Calculated properties

interstitial F at the coincidence interface of RuAl(110) with Ta-terminated WC-type TaN(0001), most stable site, one solute atom per 1.51 nm², matched at 6:10 surface cells, rotated by 24.7°, TaN strained by 1.6% and -0.5% by DFT (r2SCAN) (remark: an idealized interface, with no sites tried inside the TaN) → shortest F-Ta distance from the solute 2.00 angstrom, shortest F-Al distance from the solute 2.37 angstrom, shortest F-N distance from the solute 2.51 angstrom, Bader partial charge of the F impurity atom -0.84 e, volume of the Voronoi polyhedron around the F solute 10.9 Å³